First-principles data

## Lu4Co2NiZn (R-3m), on the lattice of Sc4Co2NiZn
mBEEF results
density of states within about 0.2 eV of the Fermi energy: 0.634 states/eV per atom

## Al1 Fe2 Ti1 (No. 123), biaxially strained by -0.75% in the (100) plane
r2SCAN results
net magnetic moment μ: 0.17 μ_B/atom
measured: unstrained Al1 Fe2 Ti1 (phase not stated): saturation moment per atom = 0.0275 μB (4.2 K)

## Ba2 O6 Ti1 Zr1 (No. 123)
PBEsol results
density: 6.213 g/cm^3
nearest-neighbor distance averaged over all atoms: 2.169 Å
unit cell dimension a: 4.096 Å
c-axis lattice parameter: 8.121 Å
average nearest-neighbor distance at the 6-coordinate Ti site: 2.010 Å

## SrPbMo2O8 (I-4), +0.8% uniaxial strain along [001]
RS-DDH results
computed energy band gap: 5.01 eV